First-principles data

- bare ruthenium(0001) versus amorphous SiO2, OH coverage 4.1 nm⁻², initial uptake of RuO4 after the inhibitor butyl(dimethylamino)dimethylsilane (100 Pa; a layer with a one-molecule gap in each cell wherever it stays), precursor partial pressure 10 Pa: transition-state theory on optB88-vdW//r2SCAN+rVV10 (no better than guessing on published processes) (remark: r2SCAN+rVV10 missed its lab check on sticking probabilities; first steps on ideal surfaces, not a film's selectivity; one patch of a glass that a learned potential made; the limits are for a further step that takes 1 s or no time; the slab has a lower form; this approach missed its lab check on selectivity; uptake on Ru(0001) may be too high; uptake on SiO2 may be too high) lower limit of the common logarithm of the Ru(0001)-to-SiO2 uptake-rate ratio at 350 °C 7.7, upper bound for the uptake rate on Ru(0001) relative to that on SiO2, as log10, at 350 °C 9.6